First-principles data

DFT-r2SCAN run on LaPd5Ag2 (I4/mmm), (100) surface, 10.4 Å film finished: specific surface energy = 1.31 J/m²
r2SCAN+rVV10 run on LuPdAl (P-62m), (10-10) surface, 6.2 Å slab finished: theoretical band gap = 0.00 eV
SevenNet-0+D3(BJ) (machine-learned potential) run on ordered InSe0.75S0.25 (Imm2), neutral In_i, 32-site supercell, all Δμ = 0 relative to the elemental phases (remark: doubtful: the cells may differ in a second way, such as a distortion that only some of them made, so their differences needn't come from the stated change) finished: E_form = 0.53 eV
DFT-HSE06 run on Ta2W2Ir (I4/mmm) finished: mean density of states in a window of roughly ±0.4 eV centred on EF = 0.578 states/eV per atom
DFT-PBEsol run on In2MnTi2S6 (C2/m) finished: theoretical band gap = 0.00 eV
HSE12 run on Sr2Cu2CoO2S2 (I4/mmm) finished: magnetic moment = 0.33 μB/atom
MACE-MPA-0 (machine-learned potential) run on In3Al3GaP2As5 (Cm) finished: aggregate compressional wave velocity VP = 4.905 km s⁻¹, transverse elastic wave velocity in the polycrystal = 2.559 km s⁻¹, elastic Debye temperature θD = 291.3 K
DFT-PBEsol run on Sc2Co3Al, (10-10) thin film, roughly 9 angstroms thick, using the ordered phase's crystallographic axes, outermost cobalt atoms replaced by iridium finished: mean density of states in a window of roughly ±0.2 eV centred on EF = 1.108 states/eV per atom, spin polarization P close to the Fermi level = -20.81 %, highest spin moment of any atom = 0.401 μB
PBEsol+DMFT run on D03 Mn3Si, Na_Si, 1 of 8 replaced finished: largest long-lived d-shell local moment in the paramagnetic state = 3.155 μB, max. d-shell μ_inst = 3.407 μB
DFT-PBEsol run on Sr2LaTaO6 (P2_1/c), Ba_La, 1 of 4 replaced finished: substitution energy E_sub = 4.30 eV
DFT-HSE06 run on NbVCu2Ge4 (P4mm) finished: mean density of states in a window of roughly ±0.4 eV centred on EF = 0.179 states/eV per atom
DFT (LDA) run on Sc3SiN (P4/mbm) finished: theoretical band gap = 0.00 eV
DFT-r2SCAN run on TiNbGa6 (P4/mmm), Si_Ga (next to 8 Ga and 4 Nb), 1 of 24 replaced finished: substitution energy E_sub = 0.36 eV
DFT-HSE06 run on Zn3SSeTe (Imm2), neutral Se vacancy, 30-atom cell, from the pure elements (remark: doubtful: it includes the strain energy of another functional's geometry) finished: E_form = 3.64 eV
DFT-PBEsol run on La2Pd6Zn (P-3m1), (0001) surface, 11.7 Å film finished: workfunction = 4.65 eV
PBEsol+DMFT run on Nb2WReSe8 (Pmm2), neutral v_Se (site 3 of 4), 24-atom host supercell finished: largest long-lived d-shell local moment in the paramagnetic state = 0.243 μB, max. d-shell μ_inst = 1.714 μB
rMS-RPBEl run on HfMo2 (Fd-3m), neutral H interstitial, 24-atom cell, Hf-rich (remark: doubtful: it includes the strain energy of another functional's geometry) finished: E_form = -0.05 eV
DFT (LDA) run on double perovskite Ba2ScTaO6 finished: formation energy per atom = -3.58 eV/atom
DFT-r2SCAN run on ordered Si0.5Ge0.25Sn0.25 (P2/m) finished: formation energy per atom = 0.14 eV/atom
WC run on Zn3STe2 (Imm2), (010) surface, 12.4 Å film finished: theoretical direct band gap = 1.594 eV
N12-SX run on Tl2ZrBr6, (001) thin film, roughly 12 angstroms thick, using the ordered phase's crystallographic axes, outermost bromine atoms replaced by chlorine finished: ionization potential (IP) = 7.15 eV
HSE12 run on ordered CuTe0.5Se1.5 (Cc), (010) surface, 11.4 Å slab finished: ionization potential (IP) = 5.41 eV
DFT-PBEsol run on FrLuSe2, (11-20) thin film, roughly 8 angstroms thick, using the ordered phase's crystallographic axes, outermost francium atoms replaced by thallium finished: E_vac − E_CBM = 3.56 eV
r2SCAN+SOC run on Ca4InSb (P4/mmm), (101) surface, 12.9 Å slab (remark: doubtful: it includes the strain energy of another functional's geometry) finished: specific surface energy = 0.48 J/m²